Co₇(HPO₄)₄(PO₄)₂ (P1̄, No. 2); r2SCAN+U; distance to the next valence band of its spin 0.01 eV
Sr₈AuBi₅ (I4̄, No. 82); r2SCAN+rVV10; bulk modulus 32 GPa
Na₃Cd₂CoO₆ (C2/m, No. 12); HSE06 hybrid DFT; calculated least direct gap 0.61 eV
Ti₄TaMo (C2/m, No. 12); r2SCAN meta-GGA (remark: metallic, and in good metals electrons carry most of the heat); bulk over shear modulus 2.64; longitudinal sound speed 5.26 km/s; transverse sound speed 2.64 km/s; mean sound speed 2.96 km/s; Debye temperature 343 K; minimum lattice thermal conductivity 0.89 W/(m K)
Cr₃Ni₆Rh₂ (P1̄, No. 2); r2SCAN meta-GGA; field gradient Vzz (Rh) -2.00 ×10²¹ V/m²; field gradient's asymmetry (Rh) 0.47
VPd₆Pt₂ (Fmmm, No. 69); r2SCAN meta-GGA; interband ε2 (0.5 eV) 103; interband ε2 (0.75 eV) 88; interband ε2 (1 eV) 93; interband ε2 (1.25 eV) 68; interband ε2 (1.5 eV) 51; interband ε2 (2 eV) 29
Pr₃WO₆(BO₃) (P6₃, No. 173); r2SCAN meta-GGA; hole mass (in the ab plane) 15 m_e; hole mass (along c) 2.3 m_e
MnIn₂SbO₈ (Cmmm, No. 65); r2SCAN+U; field gradient Vzz (Mn) 4.87 ×10²¹ V/m²; field gradient's asymmetry (Mn) 0.81; quadrupole coupling size (Mn) 38.9 MHz; highest NQR line (Mn) 10.6 MHz; field gradient Vzz (In) 4.12 ×10²¹ V/m²; field gradient's asymmetry (In) 0.19
Mg4Ag5Al (P4/mmm); r2SCAN meta-GGA; elastic constant (C11) 101 GPa; elastic constant (C12) 63.2 GPa; elastic constant (C13) 69.7 GPa; elastic constant (C33) 86.7 GPa; elastic constant (C44) 59.9 GPa; elastic constant (C66) 53.2 GPa
SrCa₃Pt (Cmmm, No. 65); r2SCAN meta-GGA; calculated band gap 0.00 eV
Sc₂GaGe (P2₁/m, No. 11); r2SCAN meta-GGA; volume 19.4 Å³ per atom
RbBiNb2O7 (Pmc21); r2SCAN shifted to the HSE06 gap; refractive index at 589 nm (along a) 2.16; refractive index at 589 nm (along b) 2.17; refractive index at 589 nm (along c) 2.14